Relaxed structures from a DFT study of Rh(C2H4)2Cp adsorbed on Rh(111) precovered with 7.6 CO per nm²

They can include metastable forms and reference structures, such as a clean host or a free molecule. Learned potentials proposed many of the starting structures, and made any amorphous part.

A slab (C21H13O12Rh101), relaxed in rev-vdW-DF2 with the first 50 atoms held:
147
Lattice="13.4753 0 0 -6.7377 11.67 0 0 0 27.5" pbc="T T F"
Rh 0 1.556 6
Rh 2.695 1.556 6
Rh 5.39 1.556 6
Rh 8.085 1.556 6
Rh 10.78 1.556 6
Rh -1.347 3.89 6
Rh 1.348 3.89 6
Rh 4.043 3.89 6
Rh 6.738 3.89 6
Rh 9.433 3.89 6
Rh -2.695 6.224 6
Rh 0 6.224 6
Rh 2.695 6.224 6
Rh 5.39 6.224 6
Rh 8.085 6.224 6
Rh -4.043 8.558 6
Rh -1.347 8.558 6
Rh 1.348 8.558 6
Rh 4.043 8.558 6
Rh 6.738 8.558 6
Rh -5.39 10.892 6
Rh -2.695 10.892 6
Rh 0 10.892 6
Rh 2.695 10.892 6
Rh 5.39 10.892 6
Rh 1.348 0.778 8.2
Rh 4.043 0.778 8.2
Rh 6.738 0.778 8.2
Rh 9.433 0.778 8.2
Rh 12.128 0.778 8.2
Rh 0 3.112 8.2
Rh 2.695 3.112 8.2
Rh 5.39 3.112 8.2
Rh 8.085 3.112 8.2
Rh 10.78 3.112 8.2
Rh -1.347 5.446 8.2
Rh 1.348 5.446 8.2
Rh 4.043 5.446 8.2
Rh 6.738 5.446 8.2
Rh 9.433 5.446 8.2
Rh -2.695 7.78 8.2
Rh 0 7.78 8.2
Rh 2.695 7.78 8.2
Rh 5.39 7.78 8.2
Rh 8.085 7.78 8.2
Rh -4.043 10.114 8.2
Rh -1.347 10.114 8.2
Rh 1.348 10.114 8.2
Rh 4.043 10.114 8.2
Rh 6.738 10.114 8.2
Rh -0.002 0.012 10.377
Rh 2.7 0.004 10.366
Rh 5.399 0.005 10.372
Rh 10.779 0.005 10.371
Rh 1.334 2.337 10.366
Rh 4.038 2.337 10.361
Rh 6.738 2.337 10.359
Rh 9.44 2.342 10.353
Rh 12.127 2.332 10.372
Rh 0.001 4.673 10.363
Rh 2.695 4.665 10.387
Rh 5.377 4.668 10.395
Rh 8.081 4.669 10.365
Rh 10.778 4.669 10.357
Rh -1.364 7.012 10.385
Rh 1.35 7.007 10.375
Rh 4.042 6.996 10.366
Rh 6.732 6.999 10.37
Rh 9.428 7.001 10.36
Rh -2.691 9.321 10.364
Rh -0.004 9.336 10.369
Rh 2.691 9.331 10.37
Rh 5.389 9.338 10.378
Rh 8.076 9.338 10.356
Rh 1.328 11.668 10.369
Rh 9.423 3.872 12.494
Rh -4.044 8.525 12.544
Rh 2.715 10.905 12.547
Rh -0.021 1.602 12.578
Rh 2.705 1.554 12.596
Rh 5.4 1.575 12.554
Rh 8.1 1.561 12.567
Rh -1.397 3.911 12.627
Rh 0.009 6.231 12.557
Rh 2.683 6.227 12.638
Rh 5.387 6.244 12.636
Rh 1.305 8.589 12.574
Rh 6.758 8.592 12.57
Rh -5.402 10.898 12.648
Rh -2.712 10.892 12.554
Rh -0.006 10.9 12.65
Rh 10.762 1.578 12.686
Rh 1.322 3.9 12.732
Rh 4.024 3.856 12.667
Rh 6.745 3.912 12.686
Rh -2.712 6.215 12.692
Rh 8.059 6.23 12.694
Rh -1.354 8.577 12.658
Rh 4.026 8.555 12.652
Rh 5.391 10.888 12.717
C 2.732 0.009 13.984
C 6.783 2.264 13.981
C 3.904 10.097 14.047
C 6.875 5.38 14.147
C 1.327 5.559 14.064
C 4.063 7.046 14.071
C -4.076 7.109 14.051
C 6.857 10.099 14.079
C 0.544 2.694 14.167
C -1.949 5.059 14.16
C 10.649 1.653 14.523
C 3.901 3.662 14.503
C 0.837 8.878 14.666
C -0.527 8.302 14.783
C -1.517 9.374 14.772
C 0.64 10.347 14.775
C -0.789 10.647 14.774
H 1.426 11.055 15.036
H -0.733 7.269 15.056
H 1.7 8.385 15.132
H -2.554 9.272 15.091
H -1.233 11.593 15.081
O 2.861 0.031 15.169
O 6.773 2.11 15.165
O 1.226 5.671 15.241
O -4.046 7.273 15.228
O 3.779 10.159 15.227
O 0.504 2.614 15.338
O -1.885 5.048 15.338
O 6.8 5.402 15.322
O 4.047 7.019 15.254
O 6.851 9.961 15.252
O 3.839 3.554 15.647
O 10.565 1.704 15.672
Rh -0.203 9.481 16.732
H 6.735 0.418 17.271
H -0.44 6.917 17.41
H -2.484 8.381 17.604
H 2.009 10.62 17.678
C -0.426 7.813 18.037
C -0.066 11.233 17.951
C -1.565 8.633 18.142
C 1.054 10.411 18.172
H -0.872 11.29 18.685
H 0.329 7.808 18.825
H -1.703 9.275 19.014
H 1.13 9.826 19.09

A slab (C21H13O12Rh101), relaxed in rev-vdW-DF2 with the first 50 atoms held:
147
Lattice="13.4753 0 0 -6.7377 11.67 0 0 0 27.5" pbc="T T F"
Rh 0 1.556 6
Rh 2.695 1.556 6
Rh 5.39 1.556 6
Rh 8.085 1.556 6
Rh 10.78 1.556 6
Rh -1.347 3.89 6
Rh 1.348 3.89 6
Rh 4.043 3.89 6
Rh 6.738 3.89 6
Rh 9.433 3.89 6
Rh -2.695 6.224 6
Rh 0 6.224 6
Rh 2.695 6.224 6
Rh 5.39 6.224 6
Rh 8.085 6.224 6
Rh -4.043 8.558 6
Rh -1.347 8.558 6
Rh 1.348 8.558 6
Rh 4.043 8.558 6
Rh 6.738 8.558 6
Rh -5.39 10.892 6
Rh -2.695 10.892 6
Rh 0 10.892 6
Rh 2.695 10.892 6
Rh 5.39 10.892 6
Rh 1.348 0.778 8.2
Rh 4.043 0.778 8.2
Rh 6.738 0.778 8.2
Rh 9.433 0.778 8.2
Rh 12.128 0.778 8.2
Rh 0 3.112 8.2
Rh 2.695 3.112 8.2
Rh 5.39 3.112 8.2
Rh 8.085 3.112 8.2
Rh 10.78 3.112 8.2
Rh -1.347 5.446 8.2
Rh 1.348 5.446 8.2
Rh 4.043 5.446 8.2
Rh 6.738 5.446 8.2
Rh 9.433 5.446 8.2
Rh -2.695 7.78 8.2
Rh 0 7.78 8.2
Rh 2.695 7.78 8.2
Rh 5.39 7.78 8.2
Rh 8.085 7.78 8.2
Rh -4.043 10.114 8.2
Rh -1.347 10.114 8.2
Rh 1.348 10.114 8.2
Rh 4.043 10.114 8.2
Rh 6.738 10.114 8.2
Rh -0.002 0.012 10.377
Rh 2.7 0.003 10.366
Rh 5.399 0.005 10.372
Rh 10.779 0.005 10.371
Rh 1.334 2.337 10.366
Rh 4.038 2.337 10.361
Rh 6.738 2.337 10.359
Rh 9.44 2.341 10.353
Rh 12.127 2.332 10.372
Rh 0.001 4.673 10.363
Rh 2.695 4.665 10.387
Rh 5.376 4.668 10.395
Rh 8.081 4.669 10.364
Rh 10.778 4.669 10.357
Rh -1.364 7.011 10.385
Rh 1.35 7.007 10.375
Rh 4.042 6.996 10.366
Rh 6.731 6.999 10.37
Rh 9.428 7.001 10.36
Rh -2.691 9.32 10.364
Rh -0.004 9.336 10.369
Rh 2.691 9.331 10.37
Rh 5.389 9.338 10.378
Rh 8.076 9.338 10.356
Rh 1.328 11.668 10.369
Rh 9.423 3.872 12.494
Rh -4.044 8.525 12.544
Rh 2.715 10.905 12.547
Rh -0.021 1.601 12.578
Rh 2.705 1.554 12.596
Rh 5.4 1.575 12.554
Rh 8.1 1.561 12.567
Rh -1.397 3.911 12.627
Rh 0.009 6.231 12.556
Rh 2.683 6.227 12.638
Rh 5.388 6.244 12.639
Rh 1.305 8.589 12.575
Rh 6.758 8.592 12.569
Rh -5.402 10.898 12.648
Rh -2.712 10.892 12.555
Rh 10.762 1.578 12.685
Rh 1.322 3.9 12.732
Rh 4.024 3.856 12.667
Rh 6.746 3.912 12.684
Rh -2.712 6.214 12.692
Rh 8.059 6.23 12.693
Rh -1.353 8.577 12.657
Rh 4.026 8.555 12.652
Rh -0.005 10.9 12.65
Rh 5.391 10.888 12.717
C 2.731 0.01 13.984
C 6.783 2.266 13.981
C 3.904 10.098 14.047
C 6.861 5.388 14.144
C 1.326 5.56 14.063
C 4.063 7.046 14.072
C -4.077 7.108 14.051
C 6.858 10.096 14.079
C 0.543 2.694 14.167
C -1.948 5.06 14.16
C 10.651 1.653 14.523
C 3.899 3.662 14.503
C 0.835 8.88 14.666
C -0.529 8.303 14.783
C -1.52 9.375 14.771
C 0.637 10.349 14.773
C -0.792 10.649 14.773
H 1.422 11.056 15.037
H -0.735 7.27 15.056
H 1.699 8.387 15.132
H -2.556 9.273 15.09
H -1.235 11.594 15.08
O 2.859 0.032 15.169
O 6.773 2.112 15.165
O 1.225 5.672 15.241
O -4.048 7.272 15.228
O 3.779 10.159 15.227
O 0.503 2.614 15.338
O -1.883 5.048 15.337
O 6.792 5.407 15.319
O 4.045 7.02 15.255
O 6.851 9.958 15.252
O 3.837 3.553 15.647
O 10.57 1.704 15.672
Rh -0.207 9.479 16.733
H 6.653 0.414 17.298
H -0.373 6.91 17.41
H -2.466 8.31 17.568
H 1.978 10.678 17.664
C -0.399 7.807 18.037
C -0.112 11.221 17.969
C -1.565 8.59 18.122
C 1.038 10.433 18.166
H -0.908 11.244 18.715
H 0.343 7.826 18.838
H -1.738 9.228 18.991
H 1.145 9.841 19.078

A slab (C21H13O12Rh101), relaxed in rev-vdW-DF2 with the first 50 atoms held:
147
Lattice="13.4753 0 0 -6.7377 11.67 0 0 0 27.5" pbc="T T F"
Rh 0 1.556 6
Rh 2.695 1.556 6
Rh 5.39 1.556 6
Rh 8.085 1.556 6
Rh 10.78 1.556 6
Rh -1.347 3.89 6
Rh 1.348 3.89 6
Rh 4.043 3.89 6
Rh 6.738 3.89 6
Rh 9.433 3.89 6
Rh -2.695 6.224 6
Rh 0 6.224 6
Rh 2.695 6.224 6
Rh 5.39 6.224 6
Rh 8.085 6.224 6
Rh -4.043 8.558 6
Rh -1.347 8.558 6
Rh 1.348 8.558 6
Rh 4.043 8.558 6
Rh 6.738 8.558 6
Rh -5.39 10.892 6
Rh -2.695 10.892 6
Rh 0 10.892 6
Rh 2.695 10.892 6
Rh 5.39 10.892 6
Rh 1.348 0.778 8.2
Rh 4.043 0.778 8.2
Rh 6.738 0.778 8.2
Rh 9.433 0.778 8.2
Rh 12.128 0.778 8.2
Rh 0 3.112 8.2
Rh 2.695 3.112 8.2
Rh 5.39 3.112 8.2
Rh 8.085 3.112 8.2
Rh 10.78 3.112 8.2
Rh -1.347 5.446 8.2
Rh 1.348 5.446 8.2
Rh 4.043 5.446 8.2
Rh 6.738 5.446 8.2
Rh 9.433 5.446 8.2
Rh -2.695 7.78 8.2
Rh 0 7.78 8.2
Rh 2.695 7.78 8.2
Rh 5.39 7.78 8.2
Rh 8.085 7.78 8.2
Rh -4.043 10.114 8.2
Rh -1.347 10.114 8.2
Rh 1.348 10.114 8.2
Rh 4.043 10.114 8.2
Rh 6.738 10.114 8.2
Rh -0.004 0.01 10.377
Rh 2.7 0.005 10.366
Rh 5.399 0.008 10.373
Rh 8.066 -0.001 10.373
Rh 1.333 2.336 10.367
Rh 4.039 2.338 10.36
Rh 6.742 2.34 10.361
Rh 9.441 2.339 10.362
Rh 12.117 2.327 10.368
Rh 0.002 4.677 10.356
Rh 2.693 4.663 10.387
Rh 5.378 4.667 10.396
Rh 8.083 4.673 10.371
Rh 10.776 4.667 10.36
Rh -1.366 7.013 10.379
Rh 1.35 7.008 10.371
Rh 4.042 6.992 10.366
Rh 6.729 6.999 10.368
Rh 9.423 6.998 10.357
Rh -2.692 9.323 10.362
Rh -0.006 9.338 10.367
Rh 2.688 9.331 10.369
Rh 5.387 9.337 10.378
Rh 8.072 9.34 10.352
Rh 4.039 11.667 10.365
Rh 0.001 6.231 12.544
Rh -4.054 8.536 12.539
Rh 2.712 10.898 12.549
Rh -0.018 1.596 12.586
Rh 2.706 1.554 12.594
Rh 5.401 1.577 12.555
Rh 8.102 1.559 12.572
Rh -1.372 3.899 12.579
Rh 9.439 3.88 12.571
Rh 2.671 6.221 12.645
Rh 5.372 6.245 12.615
Rh -1.359 8.564 12.648
Rh 1.298 8.584 12.574
Rh 6.75 8.59 12.567
Rh -5.404 10.898 12.646
Rh -2.714 10.893 12.554
Rh 10.767 1.553 12.68
Rh 1.309 3.899 12.739
Rh 4.023 3.858 12.668
Rh 6.746 3.91 12.694
Rh -2.712 6.232 12.656
Rh 8.043 6.241 12.704
Rh 4.018 8.547 12.65
Rh -0.01 10.897 12.652
Rh 5.388 10.881 12.72
C 2.728 0.011 13.984
C 6.781 2.251 13.987
C -2.622 4.644 13.995
C -4.117 7.168 14.04
C 1.285 5.549 14.062
C 4.053 7.024 14.064
C 3.883 10.049 14.051
C 6.842 10.113 14.079
C 0.521 2.693 14.175
C 6.982 5.31 14.175
C 10.618 1.498 14.517
C 3.897 3.666 14.504
C 0.816 8.859 14.663
C -0.553 8.292 14.785
C -1.532 9.376 14.776
C 0.628 10.329 14.768
C -0.796 10.645 14.764
H -0.768 7.255 15.04
H 1.418 11.028 15.039
H 1.676 8.365 15.133
H -2.573 9.284 15.081
H -1.229 11.593 15.079
O 2.855 0.033 15.168
O 6.769 2.092 15.17
O 10.824 4.58 15.18
O 1.17 5.67 15.239
O 4.061 6.985 15.247
O -4.033 7.29 15.219
O 3.763 10.104 15.231
O 0.469 2.624 15.346
O 6.881 5.348 15.345
O 6.842 9.969 15.251
O 3.834 3.559 15.648
O 10.508 1.467 15.663
Rh -0.246 9.453 16.729
H -2.249 7.745 17.191
H 1.672 11.158 17.443
H 6.015 0.244 17.678
H 0.109 6.994 17.681
C -1.623 8.299 17.895
C 0.967 10.591 18.058
C -0.306 7.885 18.163
C -0.371 11.01 18.183
H -2.173 8.917 18.607
H 1.43 9.967 18.824
H 0.178 8.172 19.1
H -0.961 10.709 19.051

A slab (C21H13O12Rh101), relaxed in rev-vdW-DF2 with the first 50 atoms held:
147
Lattice="13.4753 0 0 -6.7377 11.67 0 0 0 27.5" pbc="T T F"
Rh 0 1.556 6
Rh 2.695 1.556 6
Rh 5.39 1.556 6
Rh 8.085 1.556 6
Rh 10.78 1.556 6
Rh -1.347 3.89 6
Rh 1.348 3.89 6
Rh 4.043 3.89 6
Rh 6.738 3.89 6
Rh 9.433 3.89 6
Rh -2.695 6.224 6
Rh 0 6.224 6
Rh 2.695 6.224 6
Rh 5.39 6.224 6
Rh 8.085 6.224 6
Rh -4.043 8.558 6
Rh -1.347 8.558 6
Rh 1.348 8.558 6
Rh 4.043 8.558 6
Rh 6.738 8.558 6
Rh -5.39 10.892 6
Rh -2.695 10.892 6
Rh 0 10.892 6
Rh 2.695 10.892 6
Rh 5.39 10.892 6
Rh 1.348 0.778 8.2
Rh 4.043 0.778 8.2
Rh 6.738 0.778 8.2
Rh 9.433 0.778 8.2
Rh 12.128 0.778 8.2
Rh 0 3.112 8.2
Rh 2.695 3.112 8.2
Rh 5.39 3.112 8.2
Rh 8.085 3.112 8.2
Rh 10.78 3.112 8.2
Rh -1.347 5.446 8.2
Rh 1.348 5.446 8.2
Rh 4.043 5.446 8.2
Rh 6.738 5.446 8.2
Rh 9.433 5.446 8.2
Rh -2.695 7.78 8.2
Rh 0 7.78 8.2
Rh 2.695 7.78 8.2
Rh 5.39 7.78 8.2
Rh 8.085 7.78 8.2
Rh -4.043 10.114 8.2
Rh -1.347 10.114 8.2
Rh 1.348 10.114 8.2
Rh 4.043 10.114 8.2
Rh 6.738 10.114 8.2
Rh 9.436 2.342 10.349
Rh -0.005 0.021 10.393
Rh 2.698 0 10.363
Rh 5.399 0.004 10.371
Rh 10.78 0.004 10.372
Rh 1.336 2.329 10.362
Rh 4.036 2.335 10.36
Rh 6.736 2.337 10.358
Rh 12.119 2.324 10.387
Rh -0.002 4.669 10.359
Rh 2.695 4.666 10.376
Rh 5.376 4.668 10.397
Rh 8.08 4.669 10.364
Rh 10.778 4.667 10.355
Rh -1.365 7.011 10.384
Rh 1.35 7.01 10.376
Rh 4.046 7 10.361
Rh 6.732 6.998 10.371
Rh 9.427 7.001 10.359
Rh -2.69 9.321 10.365
Rh -0.004 9.336 10.37
Rh 2.692 9.332 10.37
Rh 5.391 9.341 10.379
Rh 8.078 9.337 10.356
Rh 1.329 11.668 10.369
Rh 9.422 3.879 12.495
Rh -4.042 8.525 12.546
Rh 2.713 10.901 12.55
Rh 2.693 1.567 12.585
Rh 5.4 1.575 12.552
Rh 8.093 1.564 12.568
Rh -1.381 3.914 12.608
Rh 1.347 3.91 12.601
Rh 0.012 6.226 12.561
Rh 2.691 6.233 12.635
Rh 5.389 6.243 12.646
Rh 1.306 8.589 12.572
Rh 4.027 8.554 12.649
Rh 6.76 8.591 12.573
Rh -5.399 10.895 12.649
Rh -2.711 10.897 12.554
Rh -0.015 1.608 12.652
Rh 10.75 1.583 12.686
Rh 4.019 3.854 12.688
Rh 6.744 3.912 12.68
Rh -2.71 6.211 12.692
Rh 8.061 6.228 12.689
Rh -1.352 8.577 12.654
Rh -0.008 10.898 12.652
Rh 5.386 10.875 12.723
C 2.746 0.008 13.977
C 6.776 2.264 13.982
C 1.308 5.467 14.014
C -4.075 7.105 14.049
C 3.919 10.105 14.049
C 6.822 5.412 14.136
C 4.03 7.038 14.072
C 6.878 10.05 14.08
C -1.956 5.035 14.152
C 10.367 1.646 14.489
C 0.066 1.923 14.477
C 3.883 3.621 14.514
C 0.848 8.864 14.667
C -0.513 8.284 14.782
C -1.507 9.353 14.773
C 0.647 10.332 14.78
C -0.782 10.629 14.779
H -0.717 7.248 15.047
H 1.431 11.041 15.043
H 1.715 8.373 15.128
H -2.544 9.248 15.091
H -1.228 11.573 15.086
O 2.865 0.044 15.163
O 6.759 2.116 15.167
O 1.219 5.474 15.2
O -4.048 7.264 15.227
O 3.791 10.16 15.23
O -1.905 5.008 15.33
O 6.765 5.422 15.313
O 4.007 7.02 15.255
O 6.872 9.941 15.256
O 10.142 1.684 15.621
O 0.109 2.085 15.617
O 3.816 3.487 15.656
Rh -0.195 9.458 16.734
H 6.75 0.394 17.279
H -0.45 6.889 17.393
H -2.478 8.37 17.619
H 2.017 10.59 17.691
C -0.42 7.781 18.027
C -0.057 11.208 17.958
C -1.551 8.609 18.148
C 1.06 10.382 18.18
H -0.866 11.266 18.688
H 0.343 7.763 18.806
H -1.674 9.244 19.028
H 1.13 9.793 19.097

A slab (C21H13O12Rh101), relaxed in rev-vdW-DF2 with the first 50 atoms held:
147
Lattice="13.4753 0 0 -6.7377 11.67 0 0 0 27.5" pbc="T T F"
Rh 0 1.556 6
Rh 2.695 1.556 6
Rh 5.39 1.556 6
Rh 8.085 1.556 6
Rh 10.78 1.556 6
Rh -1.347 3.89 6
Rh 1.348 3.89 6
Rh 4.043 3.89 6
Rh 6.738 3.89 6
Rh 9.433 3.89 6
Rh -2.695 6.224 6
Rh 0 6.224 6
Rh 2.695 6.224 6
Rh 5.39 6.224 6
Rh 8.085 6.224 6
Rh -4.043 8.558 6
Rh -1.347 8.558 6
Rh 1.348 8.558 6
Rh 4.043 8.558 6
Rh 6.738 8.558 6
Rh -5.39 10.892 6
Rh -2.695 10.892 6
Rh 0 10.892 6
Rh 2.695 10.892 6
Rh 5.39 10.892 6
Rh 1.348 0.778 8.2
Rh 4.043 0.778 8.2
Rh 6.738 0.778 8.2
Rh 9.433 0.778 8.2
Rh 12.128 0.778 8.2
Rh 0 3.112 8.2
Rh 2.695 3.112 8.2
Rh 5.39 3.112 8.2
Rh 8.085 3.112 8.2
Rh 10.78 3.112 8.2
Rh -1.347 5.446 8.2
Rh 1.348 5.446 8.2
Rh 4.043 5.446 8.2
Rh 6.738 5.446 8.2
Rh 9.433 5.446 8.2
Rh -2.695 7.78 8.2
Rh 0 7.78 8.2
Rh 2.695 7.78 8.2
Rh 5.39 7.78 8.2
Rh 8.085 7.78 8.2
Rh -4.043 10.114 8.2
Rh -1.347 10.114 8.2
Rh 1.348 10.114 8.2
Rh 4.043 10.114 8.2
Rh 6.738 10.114 8.2
Rh 5.387 4.669 10.343
Rh 2.698 0.005 10.362
Rh 10.777 0.01 10.37
Rh 1.341 2.335 10.362
Rh 4.039 2.333 10.361
Rh 6.739 2.337 10.364
Rh 9.42 2.333 10.361
Rh 12.115 2.33 10.387
Rh -0.009 4.662 10.367
Rh 2.694 4.669 10.36
Rh 8.087 4.668 10.372
Rh 10.774 4.671 10.358
Rh -4.044 7.021 10.396
Rh -1.347 7.005 10.364
Rh 1.342 7.002 10.351
Rh 4.037 6.998 10.355
Rh 6.735 7.004 10.359
Rh -2.7 9.332 10.362
Rh -0.001 9.332 10.368
Rh 2.696 9.34 10.362
Rh 5.392 9.341 10.355
Rh 8.082 9.333 10.364
Rh -6.738 11.667 10.361
Rh -1.346 11.664 10.378
Rh 1.328 11.663 10.382
Rh 2.72 1.549 12.573
Rh 0.009 1.565 12.646
Rh 8.076 1.558 12.584
Rh -1.328 3.87 12.59
Rh 4.045 3.92 12.578
Rh 6.701 3.881 12.585
Rh 9.452 3.916 12.584
Rh -2.705 6.216 12.644
Rh 2.675 6.225 12.586
Rh 5.389 6.219 12.582
Rh -0.007 6.256 12.6
Rh 1.364 8.542 12.587
Rh -1.355 8.577 12.579
Rh 4.06 8.552 12.585
Rh 6.717 8.554 12.579
Rh -5.408 10.894 12.594
Rh -2.698 10.904 12.592
Rh 2.701 10.907 12.59
Rh 5.39 10.895 12.578
Rh 5.377 1.563 12.661
Rh 10.73 1.561 12.683
Rh 1.34 3.891 12.656
Rh 8.083 6.213 12.668
Rh -4.051 8.62 12.675
Rh 0.004 10.863 12.694
C 3.975 0.832 14.037
C 6.742 2.384 14.008
C 2.739 4.671 13.992
C -1.33 7.015 13.979
C 6.682 6.995 14.006
C 2.757 9.303 13.955
C 6.754 11.628 14.003
C 0.028 3.124 14.057
C 9.411 5.399 14.064
C 10.471 1.601 14.511
C -4.039 8.908 14.501
C -0.118 10.678 14.525
O 2.755 9.341 15.144
O 3.89 0.768 15.216
O 6.848 2.41 15.188
O -0.07 3.154 15.239
O 2.847 4.692 15.176
O 9.43 5.31 15.246
O -1.306 7.113 15.168
O 6.596 7.068 15.186
O 6.726 11.551 15.186
O -4.02 9.046 15.645
O 10.345 1.636 15.656
O -0.194 10.569 15.669
H 1.04 6.71 15.824
H -1.751 4.76 16.322
C 1.446 6.966 16.805
H 2.524 6.834 16.917
C -1.548 4.848 17.383
H -0.229 8.201 17.367
H 2.872 4.719 17.643
C 0.731 7.785 17.674
H -2.288 6.907 17.839
H -0.559 2.901 17.867
C -0.92 3.87 18.205
Rh 0.393 5.684 18.247
C -1.818 5.992 18.192
H 1.234 8.302 18.494
C 2.276 4.643 18.553
H 2.049 3.624 18.875
H 2.735 6.634 19.277
C -0.828 4.4 19.535
C -1.414 5.708 19.539
C 2.187 5.707 19.461
H -0.41 3.886 20.398
H -1.525 6.363 20.398
H 1.916 5.53 20.504

A slab (C21H13O12Rh101), relaxed in rev-vdW-DF2 with the first 50 atoms held:
147
Lattice="13.4753 0 0 -6.7377 11.67 0 0 0 27.5" pbc="T T F"
Rh 0 1.556 6
Rh 2.695 1.556 6
Rh 5.39 1.556 6
Rh 8.085 1.556 6
Rh 10.78 1.556 6
Rh -1.347 3.89 6
Rh 1.348 3.89 6
Rh 4.043 3.89 6
Rh 6.738 3.89 6
Rh 9.433 3.89 6
Rh -2.695 6.224 6
Rh 0 6.224 6
Rh 2.695 6.224 6
Rh 5.39 6.224 6
Rh 8.085 6.224 6
Rh -4.043 8.558 6
Rh -1.347 8.558 6
Rh 1.348 8.558 6
Rh 4.043 8.558 6
Rh 6.738 8.558 6
Rh -5.39 10.892 6
Rh -2.695 10.892 6
Rh 0 10.892 6
Rh 2.695 10.892 6
Rh 5.39 10.892 6
Rh 1.348 0.778 8.2
Rh 4.043 0.778 8.2
Rh 6.738 0.778 8.2
Rh 9.433 0.778 8.2
Rh 12.128 0.778 8.2
Rh 0 3.112 8.2
Rh 2.695 3.112 8.2
Rh 5.39 3.112 8.2
Rh 8.085 3.112 8.2
Rh 10.78 3.112 8.2
Rh -1.347 5.446 8.2
Rh 1.348 5.446 8.2
Rh 4.043 5.446 8.2
Rh 6.738 5.446 8.2
Rh 9.433 5.446 8.2
Rh -2.695 7.78 8.2
Rh 0 7.78 8.2
Rh 2.695 7.78 8.2
Rh 5.39 7.78 8.2
Rh 8.085 7.78 8.2
Rh -4.043 10.114 8.2
Rh -1.347 10.114 8.2
Rh 1.348 10.114 8.2
Rh 4.043 10.114 8.2
Rh 6.738 10.114 8.2
Rh 0.005 0.009 10.357
Rh 2.694 0 10.359
Rh 5.385 0.016 10.399
Rh 10.766 0.001 10.388
Rh 1.344 2.332 10.376
Rh 4.046 2.339 10.383
Rh 6.732 2.337 10.357
Rh 9.437 2.322 10.369
Rh 12.124 2.335 10.37
Rh -2.677 4.671 10.367
Rh -0.017 4.677 10.385
Rh 2.688 4.664 10.364
Rh 5.38 4.676 10.361
Rh 8.085 4.662 10.365
Rh -4.046 7.008 10.359
Rh -1.346 7.009 10.36
Rh 1.351 7.003 10.361
Rh 4.038 7.01 10.368
Rh 6.723 6.993 10.371
Rh -2.694 9.342 10.373
Rh -0.003 9.345 10.368
Rh 2.69 9.332 10.363
Rh 5.387 9.344 10.356
Rh 8.083 9.334 10.364
Rh 1.343 11.667 10.359
Rh 8.067 1.555 12.539
Rh -2.672 6.241 12.546
Rh 5.411 10.891 12.545
Rh -0.048 1.547 12.579
Rh 2.686 1.566 12.641
Rh 1.34 3.873 12.562
Rh 6.746 3.889 12.593
Rh 9.425 3.909 12.555
Rh 2.664 6.236 12.633
Rh 5.332 6.207 12.566
Rh -4.087 8.541 12.572
Rh 1.358 8.565 12.564
Rh -5.382 10.922 12.561
Rh 5.405 1.601 12.665
Rh 10.768 1.552 12.657
Rh -1.365 3.877 12.653
Rh 4.019 3.906 12.739
Rh 0 6.237 12.682
Rh 8.076 6.235 12.656
Rh -1.364 8.577 12.674
Rh 4.051 8.574 12.693
Rh 6.74 8.551 12.659
Rh -2.708 10.883 12.666
Rh -0.035 10.893 12.672
Rh 2.667 10.896 12.675
C 8.096 0.123 14.017
C 8.096 4.647 13.989
C -1.452 6.989 14.04
C 2.622 9.202 14.043
C 5.524 9.398 14.039
C -4.107 11.614 14.036
C 2.575 3.055 14.066
C 8.121 7.764 14.077
C -1.338 10.087 14.127
C 4.579 5.268 14.165
C 1.373 6.114 14.154
C 5.465 1.856 14.499
C -0.533 1.792 14.672
C 11.569 1.242 14.773
C 10.602 2.337 14.774
C -0.699 3.263 14.796
C 11.354 3.597 14.784
H 11.342 0.211 15.047
H 0.32 1.278 15.135
H 9.562 2.255 15.085
H 0.102 3.95 15.061
H -2.545 4.552 15.093
O 8.134 0.263 15.198
O 2.433 3.084 15.245
O 8.138 4.515 15.172
O -1.575 6.89 15.218
O 2.536 9.172 15.222
O 5.514 9.582 15.211
O -4.228 11.595 15.216
O 4.603 5.348 15.335
O 1.403 6.047 15.329
O 8.226 7.826 15.251
O -1.339 10.111 15.305
O 5.497 1.987 15.642
Rh 11.903 2.443 16.737
H -0.957 5.009 17.176
H 4.508 11.635 17.47
H 9.494 1.762 17.696
H 0.779 3.256 17.683
C -1.17 4.206 17.888
C 11.438 0.855 18.077
C 10.461 1.861 18.198
C -0.203 3.224 18.166
H -1.973 4.421 18.594
H 12.205 0.729 18.844
H 10.465 2.529 19.062
H -0.24 2.671 19.107
